Computed values

We ran GGA-PBEsol on the neutral Pd vacancy (site 1 of 2) in Pd6FeHf (P6_3/mmc, no. 194) (32-atom simulation cell, with respect to the elemental phases) and found that its ΔEf is 1.9 eV. We ran GGA-PBEsol on the (100) surface of SrAgCu (I-4m2) (4.3 Å film) (remark: doubtful) and found that its D(E) averaged from about 0.2 eV below to about 0.2 eV above EF is 0.358 states/eV per atom.